Calculated properties

triclinic MoO3 (P1) by r²SCAN+rVV10 -> magnetic moment 0.0 μB/atom
monoclinic RaTe2 (C2/c) by DFT (PBEsol) -> magnetic moment 0.0 μB/atom
rhombohedral Tl2TaNb2S6 (R32) by rev-vdW-DF2 -> magnetic moment 0.0 μB/atom
pyrochlore Lu2V2O7 by r²SCAN+U+rVV10 -> magnetic moment 0.2 μB/atom [experiment: saturation moment per atom = 0.169 μB (pyrochlore, 4.2 K)]
triclinic Pb2HfMoO6 (P-1) by r²SCAN+U -> magnetic moment 0.0 μB/atom
orthorhombic LiZnVO4 (Cmcm) by DFT (r2SCAN) -> magnetic moment 0.0 μB/atom
Ca12Ni6Ga (Im-3) by DFT (r2SCAN) -> magnetic moment 0.1 μB/atom
orthorhombic FeReO4 (Immm) by DFT (r2SCAN) -> magnetic moment 0.7 μB/atom